- orthorhombic TaW$_{4}$Mo$_{3}$ (Cmmm), uniaxial strain ∥ [010]: +2%: DFT (r2SCAN) electronic density of states near the Fermi level (within about 0.2 eV) 0.424 states/eV per atom, strain energy E$_{s}$ 6.796 meV atom⁻¹, σ$_{uniaxial}$ (tensile > 0) 6.761 GPa
- hexagonal La$_{2}$Hg (P6$_{3}$/mmc), same cell size and shape as La$_{2}$In: DFT (r2SCAN) electronic density of states near the Fermi level (within about 0.2 eV) 1.297 states/eV per atom
- trigonal TaW$_{2}$Mo$_{2}$C$_{5}$ (P3m1), +3% shear, axes [1$\bar{1}$00] and [0001]: DFT-PBE electronic density of states near the Fermi level (within about 0.2 eV) 0.288 states/eV per atom, strain energy E$_{s}$ 7.032 meV atom⁻¹, tangential stress 6.965 GPa
- tetragonal Ta$_{4}$CBr (P4mm): DFT-PBE electronic density of states near the Fermi level (within about 0.2 eV) 0.752 states/eV per atom
- orthorhombic Ti$_{2}$IrCo$_{2}$Al (Amm2), +0.75% (100) biaxial strain: DFT-PBEsol electronic density of states near the Fermi level (within about 0.2 eV) 0.747 states/eV per atom, strain energy E$_{s}$ 0.896 meV atom⁻¹, average in-plane stress (σ$_{xx}$ + σ$_{yy}$)/2 (tensile > 0) 1.710 GPa
- TaReS2Te2 (P-6m2): DFT (LDA) electronic density of states near the Fermi level (within about 0.2 eV) 0.572 states/eV per atom
- rhombohedral InGaAs$_{2}$ (R$\bar{3}$m), same cell size and shape as InGaSb$_{2}$: DFT (r2SCAN) electronic density of states near the Fermi level (within about 0.2 eV) 0.694 states/eV per atom
- orthorhombic Au$_{6}$SnGe (Pmm2): DFT-PBEsol electronic density of states near the Fermi level (within about 0.2 eV) 0.279 states/eV per atom
- tetragonal Ta$_{2}$Nb$_{2}$CN$_{3}$ (I4/mmm), -1.5% (001) biaxial strain: DFT (r2SCAN) electronic density of states near the Fermi level (within about 0.2 eV) 0.432 states/eV per atom, strain energy E$_{s}$ 13.08 meV atom⁻¹, average in-plane stress (σ$_{xx}$ + σ$_{yy}$)/2 (tensile > 0) -13.34 GPa
- tetragonal VWO$_{5}$ (I4mm), P = 7.5 GPa: DFT-PBEsol electronic density of states near the Fermi level (within about 0.2 eV) 0.289 states/eV per atom
- gold (Au), +1.6% (001) biaxial strain: DFT (r2SCAN) electronic density of states near the Fermi level (within about 0.2 eV) 0.270 states/eV per atom, ⟨v$_{F}$⟩ 14.17 10⁵ m/s
- tetragonal CdAgCu$_{2}$ (P4/mmm): DFT-PBE (remark: doubtful: it relaxed to a cell whose proportions differ from the given one's by over 8%) electronic density of states near the Fermi level (within about 0.2 eV) 0.311 states/eV per atom, ⟨v$_{F}$⟩ 10.28 10⁵ m/s
- monoclinic Ta$_{6}$Mo (C2/m): optB88-vdW electronic density of states near the Fermi level (within about 0.2 eV) 1.096 states/eV per atom
- hexagonal Ba$_{6}$AgIn (P$\bar{6}$m2): DFT-PBEsol electronic density of states near the Fermi level (within about 0.2 eV) 1.427 states/eV per atom
- monoclinic PdNi$_{3}$Ge$_{4}$ (Pm): DFT (r2SCAN) electronic density of states near the Fermi level (within about 0.2 eV) 0.320 states/eV per atom
- monoclinic TaPtSe$_{4}$ (P2/m), P = 3 GPa: r2SCAN+rVV10 electronic density of states near the Fermi level (within about 0.2 eV) 0.536 states/eV per atom